Simulation summary

formula; symmetry; case; method; remark; result
FePt₂Ti; P4/mmm, #123; neutral Fe vacancy, relative to the pure elements, supercell of 32 atoms; DFT (PBEsol); -; defect formation energy 1.51 eV
ScOCl; -; sheet; HISS; -; electron affinity (EA) 3.04 eV
FNiO₂ (110) surface; C222₁, #20; film thickness 7.9 Å; DFT (PBEsol); -; calculated Eg 0.00 eV
In2Si2O7; C2/m; Hg substituting for In, 1 in 6; DFT (r2SCAN); -; "net spin magnetic moment per cell 1 Bohr magnetons; maximum atom-resolved spin moment 0.208 Bohr magnetons"
CoMoRu₂ (11-20) surface; P-6m2, #187; film thickness 5.4 Å; hybrid DFT (HSE06); -; "DOS within ~0.2 eV of EF 0.395 states/eV per atom; degree of spin polarisation around EF -55.04 %; maximum atom-resolved spin moment 2.279 Bohr magnetons"
Co3Pd2Ni3; P3m1; Ag substituting for Ni (site 3 of 3), 8.33% Ag; HISS; doubtful: the cells may be in different spin or electronic states, so their differences needn't come from the stated change; "DOS within ~0.4 eV of EF 0.260 states/eV per atom; degree of spin polarisation around EF -36.31 %; net spin magnetic moment per cell 36.97 Bohr magnetons; maximum atom-resolved spin moment 2.326 Bohr magnetons"
Co₄Ti₃Zn; R-3m, #166; Ti-site Mn (14-fold site), substitution level 1/12; DFT (r2SCAN); doubtful; substitution energy E_sub 0.58 eV
BaMgGe; P213; neutral Mg interstitial, 24-atom cell; hybrid DFT (HSE06); -; "calculated widest band gap in the vicinity of the Fermi level 0.356 eV; calculated HOMO-LUMO gap 0.000 eV"
AgIn₄SbSe₈; R3m, #160; neutral Se vacancy (next to 1 Ag and 3 In), relative to the pure elements, supercell of 28 atoms; DFT (PBEsol); -; defect formation energy 2.18 eV
Bi₂InSr; P4/mmm, #123; neutral interstitial In, relative to the pure elements, supercell of 32 atoms; GAM; doubtful: it includes the strain energy of another functional's geometry; defect formation energy 2.47 eV
Ag₃NO₃Se; R3c, #161; -; r2SCAN+rVV10; -; "calculated widest band gap in the vicinity of the Fermi level 0.891 eV; calculated HOMO-LUMO gap 0.891 eV"
AuSbSn; P3m1, #156; neutral Sb vacancy, 27-atom simulation cell; AM05; -; DOS within ~0.4 eV of EF 0.486 states/eV per atom
α-PbO2; Pbcn; -; B3PW91; doubtful; calculated HOMO-LUMO gap 0.104 eV
cobalt(II) selenide (CoSe); R-3m, #166; two-dimensional crystal, thickness of 4 layers; rVV10; -; work function φ 4.52 eV
Cd₄HgSe₅; R3m, #160; -; Stillinger-Weber (force field); without LO-TO splitting; highest optical phonon frequency at Γ 258 cm⁻¹
Mo₃Se₁₀W₂; -; Se-site P (site 2 of 5) in a sheet, substitution level 1/20; TASK; -; net spin magnetic moment per cell 1 Bohr magnetons